Computed values

orthorhombic KCNS, (010) facet, film thickness 6.6 Å by vdW-DF-C09 -> ionisation energy 6.0 eV
SrZnO2 (Pnma, No. 62), (100) facet, film thickness 8.7 Å by BEEF-vdW -> ionisation energy 5.3 eV
PtS2 (Pbca, No. 61), free-standing 2D crystal, 1L by SCAN+rVV10 -> ionisation energy 5.9 eV
Mn2SnS6 (C2/m, No. 12), free-standing 2D crystal, thickness of 2 layers by rVV10 -> ionisation energy 6.2 eV
AlB2N2P (I-4m2, No. 119), (100) facet, film thickness 8.9 Å by TASK -> ionisation energy 4.2 eV
Ca2NbN3 (C2/c, No. 15), (110) facet, film thickness 10.8 Å by GGA-PBEsol -> ionisation energy 2.5 eV
Cd3S2Se (Fdd2, No. 43), (010) facet, film thickness 18.8 Å by r²SCAN -> ionisation energy 6.2 eV
Ca3InN3 (P63/m, No. 176), (0001) facet, film thickness 7.5 Å by HSE -> ionisation energy 4.4 eV
CuBSSe (Cc, No. 9), (010) facet, film thickness 7.2 Å by r²SCAN -> ionisation energy 5.2 eV
RbScTe2 (R-3m, No. 166), (11-20) facet, film thickness 4.3 Å by r²SCAN+D3(BJ)-ATM -> ionisation energy 5.0 eV
BaCrO4 (Cmcm, No. 63), (001) facet, film thickness 4.0 Å by TASK -> ionisation energy 6.9 eV
SrAs2O6 (P63/mcm), (10-11) surface, 7.9 Å film by GGA-PBEsol -> ionisation energy 7.0 eV
VOF (P41212), (001) surface, 6.1 Å film by HSE -> ionisation energy 5.4 eV
RbAlO2 (I-42d, No. 122), (110) facet, film thickness 7.9 Å by r²SCAN+D3(BJ)-ATM -> ionisation energy 4.9 eV
YHBrI (P63mc), sheet, 2 layers by mTASK (remark: doubtful) -> ionisation energy 6.3 eV
MgCN2 (Pnma, No. 62), (010) facet, film thickness 6.5 Å by HSE -> ionisation energy 6.6 eV
InGaNAs (P3m1, No. 156), (11-20) facet, film thickness 5.6 Å by WC -> ionisation energy 5.2 eV
ordered Cd0.2Zn0.8Te (I-4, No. 82), (100) facet, film thickness 9.7 Å by WC -> ionisation energy 5.1 eV
Rb2AgAuH6 (I4/mmm, No. 139), (100) facet, film thickness 5.8 Å by HISS -> ionisation energy 5.7 eV
MgCd2Zn2S5 (Cm), (010) surface, 7.9 Å film by GAM -> ionisation energy 6.2 eV
LiSrP (P63/mmc, No. 194), (11-20) facet, film thickness 8.7 Å by GGA-PBEsol -> ionisation energy 3.2 eV
WSTe, free-standing 2D crystal by LDA -> ionisation energy 5.3 eV
Al2Si2O7 (C2/m, No. 12), (010) facet, film thickness 8.1 Å by HSE -> ionisation energy 8.7 eV
CsAgCl2 (P4/nmm, No. 129), (100) facet, film thickness 5.0 Å by HSEsol -> ionisation energy 6.7 eV
Ca6S5 (C2/m, No. 12), (010) facet, film thickness 6.0 Å by HISS -> ionisation energy 3.7 eV
HfZr2S3Te3 (P1), sheet, 1 layer by LDA -> ionisation energy 5.3 eV
LaInO3 (P21/m, No. 11), (010) facet, film thickness 8.2 Å by r²SCAN -> ionisation energy 5.4 eV
SbAsO3, sheet by GGA-PBEsol -> ionisation energy 6.0 eV
ScInAl2N4 (C2/m), (010) surface, 6.1 Å film by r²SCAN+rVV10 -> ionisation energy 4.4 eV
ordered In0.25Al0.75As0.5Sb0.5 (P3m1, No. 156), (11-20) facet, film thickness 10.6 Å by SCAN -> ionisation energy 4.9 eV
Bi2Sb4SeTe8 (C2/m, No. 12), free-standing 2D crystal, thickness of 2 layers by rVV10 -> ionisation energy 5.1 eV
In2GaAs2Sb (I-4m2, No. 119), (100) facet, film thickness 10.7 Å by HSE -> ionisation energy 4.9 eV